First-principles data

Zn₃CoS₄ (space group P-43m), (110) surface plane
functional: r2SCAN meta-GGA
surface formation energy: 0.65 J m-2